{"compound": "cinnabar-type HgSe", "space_group": "P3221", "method": "PET-MAD-S 1.6+D3(BJ) (machine-learned potential)", "lowest zone-center optical phonon frequency (negative if imaginary) [cm⁻¹]": 31.65}
{"compound": "S1 Se2 Sn3", "space_group": "P-3m1", "method": "PBEsol", "lowest zone-center optical phonon frequency (negative if imaginary) [cm⁻¹]": 38.86}
{"compound": "Ni3 Ru1 Si2", "space_group": "P-3m1", "method": "SevenNet-0 (machine-learned potential)", "lowest zone-center optical phonon frequency (negative if imaginary) [cm⁻¹]": 83.07}
{"compound": "Ag9 Bi1 Ga1 In1", "space_group": "P3m1", "method": "PET-OMAD-S (machine-learned potential)", "lowest zone-center optical phonon frequency (negative if imaginary) [cm⁻¹]": 44.88}
{"compound": "hexagonal Li3P", "system": "+2% (0001) biaxial strain", "method": "PBE+D3", "lowest zone-center optical phonon frequency (negative if imaginary) [cm⁻¹]": 124.1}
{"compound": "NbP", "space_group": "P63/mmc", "method": "PET-MAD-S 1.6 (machine-learned potential)", "remark": "doubtful: it relaxed to a cell whose proportions differ from the given one's by over 8%", "lowest zone-center optical phonon frequency (negative if imaginary) [cm⁻¹]": 119.9}
{"compound": "F4 Hf1", "space_group": "P2/c", "method": "rev-vdW-DF2", "remark": "doubtful", "lowest zone-center optical phonon frequency (negative if imaginary) [cm⁻¹]": 85.03}
{"compound": "CuIn2GeO6", "space_group": "P-6m2", "method": "MACE-MPA-0 (machine-learned potential)", "lowest zone-center optical phonon frequency (negative if imaginary) [cm⁻¹]": 68.48}